Computed values

Task: estimate the rev-vdW-DF2 result for the reaction Ni(CH2CHCH2)(Cp)* → Ni(CH2CHCH)(Cp)* + H* on Ni/Si-terminated NiSi(111) precovered with 7.8 Ni per nm² (surface cell area 1.16 nm²) (remark: this method missed its lab check on clean surfaces' barriers; the barrier may be far too high, as the path may not begin at the reactant's lowest pose; the clean surface was searched harder than the layer; it binds differently on the clean surface).
Answer: ΔΔE_TS (covered − clean, each vs. gas phase) -2.05 eV

Task: estimate the LC-ωPBE-D3(BJ)/SMD//B3LYP-D4 with no outer waters result for the aqueous conversion of [Sr(C3H2O4)(H2O)7] (square antiprismatic, singlet, ligand bound by 1 carboxyl O) to [Sr(C3H2O4)(H2O)6] (capped trigonal prismatic, singlet, ligand bound by 1 carboxyl O) (balanced by liquid water; ligand, in any protonation state: malonate) (remark: not checked against measurements).
Answer: ΔG° at 25 °C 0.2 kJ mol⁻¹